Calculated properties

* delafossite CoPdO2 (R-3m): r2SCAN+U net spin moment 0.0 Bohr magnetons per atom
* CsInSe2 (#122): r2SCANh net spin moment 0.0 Bohr magnetons per atom
* RbCu2IBr2 (#63): r2SCAN+rVV10 net spin moment 0.0 Bohr magnetons per atom
* EuZn (Pm-3m): r2SCAN net spin moment 0.0 Bohr magnetons per atom
* MnSiP2 (#122): PBE net spin moment 0.0 Bohr magnetons per atom
* NaGdRu4P4 (#123): r2SCAN net spin moment 0.0 Bohr magnetons per atom
* Mn3Ir3Ge2B (#189): r2SCAN net spin moment 1.4 Bohr magnetons per atom
* Ba2Sr2Zr5O14 (#65): r2SCAN net spin moment 0.0 Bohr magnetons per atom
* Ti3W2Mo4C9 (R-3m): r2SCAN net spin moment 0.0 Bohr magnetons per atom
* TlCdF3 (I4/mcm): PBE net spin moment 0.0 Bohr magnetons per atom
* Mn4VS8 (#216): r2SCAN net spin moment 1.3 Bohr magnetons per atom
* Fe2Ni2SiP (#11): r2SCAN net spin moment 0.0 Bohr magnetons per atom
* CsMnAu5Zn2 (#1): r2SCAN net spin moment 0.5 Bohr magnetons per atom
* SrMgCoIn4 (#123): r2SCAN net spin moment 0.0 Bohr magnetons per atom
* Hf3Ru2Pt7 (#123): r2SCAN net spin moment 0.0 Bohr magnetons per atom
* Ce2MoTcSi2 (#115): PBE net spin moment 0.1 Bohr magnetons per atom
* La3Ni3SbAs2 (#63): PBE net spin moment 0.0 Bohr magnetons per atom
* AlSb (P-3m1): PBE net spin moment 0.0 Bohr magnetons per atom
* Ni2O2F (#12): r2SCAN (remark: the magnetic order is undecided) net spin moment 0.4 Bohr magnetons per atom
* TlReOCl4 (#12): r2SCAN+rVV10 net spin moment 0.0 Bohr magnetons per atom
* Rb3TiF6 (#139): r2SCAN+U (remark: the magnetic order is undecided) net spin moment 0.1 Bohr magnetons per atom
* Rb2NiP2 (#63): r2SCAN net spin moment 0.1 Bohr magnetons per atom
* CaMgMn2Ge2 (#99): r2SCAN net spin moment 0.0 Bohr magnetons per atom
* BaMnSbAs (#44): r2SCAN net spin moment 0.0 Bohr magnetons per atom